When rutile TiO2 with 1 Hf for Ti in 16 formula units (stress-free, space group Fmmm) is calculated with r2SCAN+rVV10 (remark: not checked against measurements), the O weight at the valence band maximum (VBM) is 0.97 and the Ti contribution to the conduction band minimum is 0.96.
We ran r2SCAN+rVV10 on thiophene adsorbed on bare α-Al2O3(0001) (coverage 0.73 per nm², intact) (remark: not checked against measurements) and found that its electronic adsorption energy ΔE_ads, exothermic negative is -1.07 eV.
When a single adsorbed silver atom on bare (0001)-oriented theta-TaN terminated by its tantalum plane is calculated with transition-state theory on RPBE with rev-vdW-DF2's prefactor (remark: the same calculation in r2SCAN+rVV10 missed its lab check on barriers), the single-path hopping rate in the most favorable direction at 25 °C is 1.6e+10 s⁻¹ and the single-path hopping rate in the most favorable direction at 100 °C is 4e+10 s⁻¹.
When the first transition state in the aqueous cleavage of the Si-Si bond of Si(OSiH3)(SiH3)2-SiH3 (a cluster model of silicon under its native oxide) by water (3 further explicit waters, in pure water, associative path; at this point: Si-O forms and 2 H transfers) is calculated with B3LYP-D4/C-PCM, the r(Si–Si_leaving) is 2.349 Å, the imaginary frequency magnitude is 172 cm^-1, the length of the partially formed Si-O bond is 2.023 Å and the ∠(incoming group···central atom–leaving group) is 85 degrees.